DFT results

orthorhombic Mg3Pt2Ge2 (Pbcm)
functional: r²SCAN
V_zz at the Pt nucleus: 18.1 ×10²¹ V/m²
quadrupole asymmetry parameter for platinum: 0.62

monoclinic Nb2Se(001)/sillenite Bi12SiO20(110) contact
functional: r²SCAN+rVV10 with HSE06 band edges
remark: this method failed a lab check: a barrier's change between two metals on one substrate
Schottky barrier Φ_n: -0.04 eV

tetragonal MnPdAuZn (I-4m2)
functional: r²SCAN+SOC
Mn orbital moment for magnetization along the c axis: 0.000 μB
Mn orbital magnetic moment (spin quantization axis along a): 0.006 μB

I41md NbP(001) on R-3m SrCeN2(10-14)
functional: r²SCAN+rVV10 with HSE06 band edges
remark: this method failed a lab check: a barrier's change between two metals on one substrate
Schottky barrier Φ_n: 1.46 eV
Schottky barrier Φ_p: 0.51 eV

tetragonal Sc2WO6 (P4_2/mnm), Sc(W), in the growth environment that most promotes this defect
functional: r²SCAN with HSE06 band edges
remark: further charges may be stable
formation energy for E_F in the middle of the band gap: 2.34 eV

orthorhombic ZrS3 (zirconium trisulfide) (Cmcm)
functional: r²SCAN+SOC
remark: The undoped crystal's own electrons and holes change the coefficient by 10 μV/K or more up to 10¹⁸ per cm³ at 900 K, and the second set's often at heavier doping and lower temperature too. Those values hang on the gap, and on giving electrons and holes the same relaxation time. r2SCAN usually makes a gap too narrow. HSE06 gives these bands a gap of 1.82 eV
undoped Seebeck coefficient at 600 K in the density-of-states scattering model: -944 μV/K

tetragonal Mg3Pd4In (I4/mmm)
functional: r²SCAN
lowest-energy plasmon: 13.86 eV

orthorhombic TiFeNiIr (Pmmm)
functional: r²SCAN
magnitude of C_Q(Ir): 263 MHz
frequency of the uppermost Ir NQR line: 132 MHz

trigonal Bi4VTe7 (P-3m1)
functional: r²SCAN+SOC
anisotropy energy E_ani: -0.17 meV per magnetic atom

hexagonal MgS (magnesium sulfide) (P6_3mc), free carriers (electrons)
functional: HSE06+SOC
300 K Seebeck coefficient when doped to 1e+18 carriers per cubic centimeter: -325 μV/K
300 K Seebeck coefficient when doped to 1e+19 carriers per cubic centimeter: -145 μV/K
300 K Seebeck coefficient when doped to 1e+20 carriers per cubic centimeter: -39 μV/K

trigonal NaAcOsO6 (P312)
functional: r²SCAN
V_zz at the Os nucleus: -0.75 ×10²¹ V/m²
quadrupole asymmetry parameter for osmium: 0.00
magnitude of C_Q(Os): 15.6 MHz
frequency of the uppermost Os NQR line: 7.81 MHz

Pt2IrS6 (C2/m)
functional: r²SCAN+rVV10
V_zz at the Ir nucleus: 17.3 ×10²¹ V/m²
quadrupole asymmetry parameter for iridium: 0.49
magnitude of C_Q(Ir): 342 MHz
frequency of the uppermost Ir NQR line: 177 MHz

TiIrZn (Cmcm), 193Ir Mössbauer spectrum
functional: r²SCAN
Ir Mössbauer ΔE_Q: 0.80 mm/s
V_zz at the Ir nucleus: 5.14 ×10²¹ V/m²
quadrupole asymmetry parameter for iridium: 0.22

CuAuTe4 (P2/c)
functional: r²SCAN+rVV10
magnitude of C_Q(Au): 279 MHz
frequency of the uppermost Au NQR line: 141 MHz

tetragonal YPtAu2 (I4/mmm)
functional: r²SCAN
V_zz at the Pt nucleus: -24.3 ×10²¹ V/m²
quadrupole asymmetry parameter for platinum: 0.00
V_zz at the Au nucleus: -0.66 ×10²¹ V/m²
quadrupole asymmetry parameter for gold: 0.00

Cu2BeSiTe4 (I-42m), Si vacancy
functional: HSE06
remark: further charges may be stable
(2−/3−) level relative to the valence band maximum: 0.75 eV
(2−/3−) level's depth below the conduction band minimum: 0.07 eV

hexagonal Ca(OH)Cl (calcium hydroxychloride) (P6_3mc), V(H), in the growth environment that most promotes this defect
functional: r²SCAN with HSE06 band edges
defect formation energy at the valence band maximum (q = +3): 0.48 eV
defect formation energy at the valence band maximum (q = +2): 0.14 eV
defect formation energy at the valence band maximum (q = +1): 0.06 eV
defect formation energy at the valence band maximum (q = 0): 1.42 eV
defect formation energy at the valence band maximum (q = -1): 4.21 eV

tetragonal InGaAs2(100) [zincblende (110)]/rhombohedral GeTe(11-20) interface
functional: r²SCAN+rVV10 with HSE06 band edges
remark: this method missed its lab check
valence band offset of InGaAs2 with respect to GeTe: -0.68 eV

2H-molybdenum disulphide, Bi(Mo)
functional: DD-RSH-CAM
remark: further charges may be stable
(0/−) level relative to the valence band maximum: 0.31 eV
(0/−) level's depth below the conduction band minimum: 1.04 eV
(−/2−) level relative to the valence band maximum: 1.33 eV
(−/2−) level's depth below the conduction band minimum: 0.02 eV

orthorhombic AgTeO4 (Cccm)
functional: r²SCAN shifted to the HSE06 gap
α_dir(589 nm): 70 per μm

orthorhombic Au2O(SeO3)2 (Pba2), Cu(i), at the chemical potentials of the host's decomposition phases
functional: r²SCAN+rVV10 with HSE06 band edges
remark: further charges may be stable
defect formation energy at the valence band maximum (q = +1): 0.21 eV

monoclinic Sr2Mn2SnO8 (C2/m)
functional: r²SCAN+U
Sn rms displacement from equilibrium along a, ⟨u_a²⟩^(1/2), at 298 K: 0.067 Å
RMS atomic displacement (Sn, b axis, 298 K): 0.067 Å
root mean square atomic displacement (Sn, ∥ c, 298 K): 0.053 Å
O rms displacement from equilibrium along a, ⟨u_a²⟩^(1/2), at 298 K: 0.081 Å
RMS atomic displacement (O, b axis, 298 K): 0.079 Å
root mean square atomic displacement (O, ∥ c, 298 K): 0.076 Å

hexagonal RuBe2 (P6_3/mmc)
functional: r²SCAN
lowest-energy plasmon: 21.39 eV
hyperbolic window width: 0.00 eV

rhombohedral SrHf4(PO4)6 (R-3), 300 K
functional: r²SCAN
phonon frequency at which cumulative κ_lat reaches 90% of the total: 173 cm^-1

monoclinic Ca3AuAl3 (C2/m), Mössbauer hyperfine parameters of 197Au
functional: r²SCAN
Au Mössbauer ΔE_Q: 1.81 mm/s
V_zz at the Au nucleus: 17.0 ×10²¹ V/m²
quadrupole asymmetry parameter for gold: 0.11

orthorhombic MnNi14Pt (Amm2)
functional: r²SCAN+SOC
MAE density: 0.12 MJ/m³
anisotropy energy E_ani: 0.0091 meV per magnetic atom

trigonal PdIr2F9 (P321)
functional: r²SCAN
Ir-site μ_spin magnitude (incl. SOC): 0.06 μB

amorphous AlN, Te on Al's site, mean over sites
functional: r²SCAN
remark: the same calculation in HSE06 failed its lab check in oxides; a learned potential made the glass
(3+/2+) level relative to the valence band maximum: -0.36 eV
(3+/+) level relative to the valence band maximum: -0.26 eV

monoclinic La2CrO6 (C2/c), 300 K
functional: r²SCAN
lattice thermal conductivity κ_L: 2.5 W/(m·K)
κ_L (isotopically pure): 2.5 W/(m·K)
lattice thermal conductivity including grain-boundary scattering (100 nm grains): 2.1 W/(m·K)
thermal diffusivity α (lattice only): 1.1 mm²/s
anharmonic phonon linewidth as a percentage of phonon frequency (weighted by heat capacity): 2.5

orthorhombic ZrO2 (zirconium dioxide) (Pca2_1), Ni(Zr), in the growth environment that most promotes this defect
functional: r²SCAN with HSE06 band edges
remark: further charges may be stable
defect formation energy at the valence band maximum (q = +2): 0.53 eV
defect formation energy at the valence band maximum (q = +1): 1.64 eV

perovskite lanthanum tungsten nitride
functional: r²SCAN
electron polaron mass: 1.4 m0

rhombohedral Rb2MnIr3O12 (R-3m)
functional: r²SCAN
D(E_F) with spin-orbit interaction: 0.41 per eV per atom